DFT results

Formula; System; Method; VBM depth below vacuum [eV]
MgAl2H8; free-standing 2D crystal; r2SCAN; 8.18